Computed values

| compound | symmetry | case | theory | remark | result |
|---|---|---|---|---|---|
| CuPt-type PdAg | - | - | BEEF-vdW | - | basal-plane ρλ 8.772 10⁻¹⁶ Ω m²; ρλ product along [001] 14.06 10⁻¹⁶ Ω m² |
| MgCaNi2P2 | P-3m1, No. 164 | - | PBEsol | - | basal-plane ρλ 11.21 10⁻¹⁶ Ω m²; ρλ product along [001] 17.48 10⁻¹⁶ Ω m²; Poisson's ratio (Voigt–Reuss–Hill average) 0.257; longitudinal sound speed in the polycrystalline material 6.372 km/s; transverse wave speed cT in a polycrystalline solid 3.643 km/s; Debye temperature from elastic wave velocities 489.8 K |
| CaPd2PSi | I4mm | - | PBEsol | - | basal-plane ρλ 17.56 10⁻¹⁶ Ω m²; ρλ product along [001] 10.79 10⁻¹⁶ Ω m²; Poisson's ratio (Voigt–Reuss–Hill average) 0.333; longitudinal sound speed in the polycrystalline material 5.463 km/s; transverse wave speed cT in a polycrystalline solid 2.733 km/s; Debye temperature from elastic wave velocities 358.1 K |
| Hf2TaIr | P4/mmm, No. 123 | using the Hf2TaNi cell parameters | PBEsol | - | basal-plane ρλ 7.033 10⁻¹⁶ Ω m²; ρλ product along [001] 18.79 10⁻¹⁶ Ω m² |
| V2In | I4/mmm, No. 139 | ε_[001] = -1.5%, uniaxial | r2SCAN+rVV10 | - | basal-plane ρλ 8.716 10⁻¹⁶ Ω m²; ρλ product along [001] 46.37 10⁻¹⁶ Ω m²; energy relative to the unstrained structure 1.890 meV/atom; longitudinal stress in uniaxial tension (+) or compression (−) -2.656 GPa |
| Mo2Si | I4/mmm, No. 139 | - | PBEsol | - | basal-plane ρλ 10.12 10⁻¹⁶ Ω m²; ρλ product along [001] 10.64 10⁻¹⁶ Ω m² |
| SrPdCd | P-6m2, No. 187 | - | PBEsol | - | basal-plane ρλ 13.59 10⁻¹⁶ Ω m²; ρλ product along [001] 23.68 10⁻¹⁶ Ω m²; Poisson's ratio (Voigt–Reuss–Hill average) 0.367; longitudinal sound speed in the polycrystalline material 3.177 km/s; transverse wave speed cT in a polycrystalline solid 1.458 km/s; Debye temperature from elastic wave velocities 166.2 K |
| BaNi3Ga2 | P6/mmm | - | PBEsol | - | basal-plane ρλ 33.34 10⁻¹⁶ Ω m²; ρλ product along [001] 7.895 10⁻¹⁶ Ω m²; Poisson's ratio (Voigt–Reuss–Hill average) 0.296; longitudinal sound speed in the polycrystalline material 4.653 km/s; transverse wave speed cT in a polycrystalline solid 2.504 km/s; Debye temperature from elastic wave velocities 329.9 K |
| W2RuN | P-6m2 | - | r²SCAN | - | basal-plane ρλ 10.62 10⁻¹⁶ Ω m²; ρλ product along [001] 12.01 10⁻¹⁶ Ω m² |
| Nb | - | -2% (001) biaxial strain | SG4 | - | basal-plane ρλ 3.720 10⁻¹⁶ Ω m²; ρλ product along [001] 3.881 10⁻¹⁶ Ω m²; energy relative to the unstrained structure 13.12 meV/atom; mean in-plane stress σ∥ (positive = tensile) -5.747 GPa |
| LaSc2Zn | P4/mmm, No. 123 | - | PBEsol | - | basal-plane ρλ 9.699 10⁻¹⁶ Ω m²; ρλ product along [001] 15.44 10⁻¹⁶ Ω m²; Poisson's ratio (Voigt–Reuss–Hill average) 0.241; longitudinal sound speed in the polycrystalline material 4.111 km/s; transverse wave speed cT in a polycrystalline solid 2.401 km/s; Debye temperature from elastic wave velocities 278.1 K |
| W2Ge | P-3m1, No. 164 | - | BEEF-vdW | - | basal-plane ρλ 13.38 10⁻¹⁶ Ω m²; ρλ product along [001] 6.101 10⁻¹⁶ Ω m² |
| HfNiGa | I4mm | - | r²SCAN | - | basal-plane ρλ 8.924 10⁻¹⁶ Ω m²; ρλ product along [001] 11.36 10⁻¹⁶ Ω m² |
| V3Nb | P4/mmm, No. 123 | using the V3W cell parameters | PBEsol | - | basal-plane ρλ 3.939 10⁻¹⁶ Ω m²; ρλ product along [001] 3.497 10⁻¹⁶ Ω m² |
| Sr2Pd | I4/mcm, No. 140 | - | PBEsol | - | basal-plane ρλ 34.55 10⁻¹⁶ Ω m²; ρλ product along [001] 22.39 10⁻¹⁶ Ω m²; Poisson's ratio (Voigt–Reuss–Hill average) 0.293; longitudinal sound speed in the polycrystalline material 3.191 km/s; transverse wave speed cT in a polycrystalline solid 1.725 km/s; Debye temperature from elastic wave velocities 180.6 K |
| SrN2 | I4/mmm | - | r2SCAN+D3(BJ) | - | basal-plane ρλ 14.94 10⁻¹⁶ Ω m²; ρλ product along [001] 7.177 10⁻¹⁶ Ω m² |
| SrRuSi3 | I4mm | - | PBEsol | - | basal-plane ρλ 13.61 10⁻¹⁶ Ω m²; ρλ product along [001] 19.58 10⁻¹⁶ Ω m²; Poisson's ratio (Voigt–Reuss–Hill average) 0.332; longitudinal sound speed in the polycrystalline material 5.633 km/s; transverse wave speed cT in a polycrystalline solid 2.826 km/s; Debye temperature from elastic wave velocities 361.5 K |
| NbVW | P3m1 | - | r²SCAN | - | basal-plane ρλ 5.898 10⁻¹⁶ Ω m²; ρλ product along [001] 5.930 10⁻¹⁶ Ω m² |
| Ni3Si | I4/mmm, No. 139 | - | PBEsol | - | basal-plane ρλ 12.37 10⁻¹⁶ Ω m²; ρλ product along [001] 5.231 10⁻¹⁶ Ω m² |
| Au | - | uniaxially strained by +1.5% along [111], zero transverse strain | r²SCAN | - | basal-plane ρλ 8.510 10⁻¹⁶ Ω m²; ρλ product along [001] 8.584 10⁻¹⁶ Ω m²; energy relative to the unstrained structure 1.451 meV/atom; longitudinal stress in uniaxial tension (+) or compression (−) 2.112 GPa |
| Sr2Pt3Sn | R-3m, No. 166 | - | PBEsol | - | basal-plane ρλ 17.85 10⁻¹⁶ Ω m²; ρλ product along [001] 7.693 10⁻¹⁶ Ω m²; Poisson's ratio (Voigt–Reuss–Hill average) 0.331; longitudinal sound speed in the polycrystalline material 3.762 km/s; transverse wave speed cT in a polycrystalline solid 1.891 km/s; Debye temperature from elastic wave velocities 229.4 K |
| Sc2RhZn3 | R-3m, No. 166 | - | PBEsol | - | basal-plane ρλ 10.32 10⁻¹⁶ Ω m²; ρλ product along [001] 12.12 10⁻¹⁶ Ω m²; Poisson's ratio (Voigt–Reuss–Hill average) 0.307; longitudinal sound speed in the polycrystalline material 5.269 km/s; transverse wave speed cT in a polycrystalline solid 2.781 km/s; Debye temperature from elastic wave velocities 368.2 K |
| LaRuCuB2 | I-4m2, No. 119 | - | PBEsol | - | basal-plane ρλ 17.03 10⁻¹⁶ Ω m²; ρλ product along [001] 9.212 10⁻¹⁶ Ω m²; Poisson's ratio (Voigt–Reuss–Hill average) 0.260; longitudinal sound speed in the polycrystalline material 5.549 km/s; transverse wave speed cT in a polycrystalline solid 3.161 km/s; Debye temperature from elastic wave velocities 432.1 K |
| VAu3Cu2 | P4/mmm, No. 123 | - | PBEsol | not the ground state; doubtful | basal-plane ρλ 7.723 10⁻¹⁶ Ω m²; ρλ product along [001] 11.81 10⁻¹⁶ Ω m²; Poisson's ratio (Voigt–Reuss–Hill average) 0.390; longitudinal sound speed in the polycrystalline material 4.004 km/s; transverse wave speed cT in a polycrystalline solid 1.702 km/s; Debye temperature from elastic wave velocities 235.3 K |